Within transition-state theory on ωB97M(2)//PBE0-D3(BJ), the gas-phase reaction In(iPr-amd)3 + H2O → In(OH)(iPr-amd)2 + HiPr-amd (iPr-amd: N,N'-diisopropylacetamidinato) (remark: not checked against measurements; the saddle lies below the separated products; the barrier from the reactants' complex may be much higher) is found to have a log10 of the rate per molecule in s⁻¹ under 100 Pa of the co-reactant (200 °C) of 0.4, a log10 of the rate per molecule in s⁻¹ under 100 Pa of the co-reactant (300 °C) of 0.7 and a log10 of the rate per molecule in s⁻¹ under 100 Pa of the co-reactant (400 °C) of 0.9.